DFT results

BaAl3Br12 (R3c); r2SCAN+rVV10; ⟨q_Bader⟩(Ba) 1.57 e; ⟨q_Bader⟩(Al) 2.36 e; ⟨q_Bader⟩(Br) -0.72 e
K2TaPN4 (I-4); r²SCAN; r2SCAN band gap without spin-orbit coupling 3.38 eV
Y5Sc3Se8 (R-3m); r²SCAN; Y 4d orbital occupancy per atom 2.2; Sc 3d orbital occupancy per atom 2.0; EF-referenced center of mass of the occupied Sc 3d partial DOS -3.03 eV; Se 4p orbital occupancy per atom 4.7; EF-referenced center of mass of the occupied Se 4p partial DOS -5.31 eV
IrPd2Zn3Ga3 (P-62m); r²SCAN; ρλ product along the least favorable axis 17.8 ×10⁻¹⁶ Ω m²
Pt8Si2B (C2/m); r²SCAN; Si-site Vzz -0.98 ×10²¹ V/m²; EFG asymmetry (Si) 0.11; B-site Vzz -0.67 ×10²¹ V/m²; EFG asymmetry (B) 0.52; B quadrupolar coupling constant CQ (absolute value) 0.660 MHz; highest-frequency B NQR line 0.345 MHz
Mg12ZnIn3 (P4/mmm); r²SCAN; ⟨q_Bader⟩(Mg) 1.05 e; ⟨q_Bader⟩(Zn) -2.53 e; ⟨q_Bader⟩(In) -3.34 e
CaAg6Sn6 (Immm); r²SCAN; spectral width of the indefinite-permittivity range 0.00 eV; average interband dielectric loss factor ε″ over the 800–2500 nm band 56
CaYBiSe4 (P2/m); r2SCAN+rVV10; elastic constant C11 96.8 GPa; elastic constant C12 23.6 GPa; elastic constant C13 32.1 GPa; elastic constant C22 96.1 GPa; elastic constant C23 24.2 GPa; elastic constant C33 62.8 GPa
C14H28N2O8 (P-1); r2SCAN+rVV10; V/N 8 Å3/atom
FeCo2 (Cmcm); r²SCAN; mean Bader basin volume V_Bader of Fe 10.9 Å^3; mean Bader basin volume V_Bader of Co 11.4 Å^3
Ba2CrHO3 (Immm); r²SCAN; me*[100] 0.23 m₀; electron effective mass along the b axis 7.6 m₀
BaNi5Sb2 (Immm); r²SCAN; Ba 5p orbital occupancy per atom 6.0; EF-referenced center of mass of the occupied Ba 5p partial DOS -13.06 eV; Ni 3d orbital occupancy per atom 9.0; EF-referenced center of mass of the occupied Ni 3d partial DOS -1.55 eV; Sb 5s orbital occupancy per atom 1.7; EF-referenced center of mass of the occupied Sb 5s partial DOS -10.00 eV
Rb2ThCl4F2 (C2/m); r2SCAN+rVV10; computed SOC-corrected minimum direct gap 5.50 eV
CrB-type YGe (Cmcm); r²SCAN; R(450 nm) 44 %; R(550 nm) 41 %; R(633 nm) 39 %; R(650 nm) 39 %
LaYAu2Ga2 (P-3m1); r²SCAN; absorption cross section per unit volume of a small sphere in water from 400 to 700 nm 22 μm²/μm³; absorption cross section per unit volume of a small sphere in water from 700 to 1350 nm 5.8 μm²/μm³
KVS2 (C2/c); r2SCAN+rVV10; ⟨q_Bader⟩(K) 0.84 e; ⟨q_Bader⟩(V) 1.38 e; ⟨q_Bader⟩(S) -1.11 e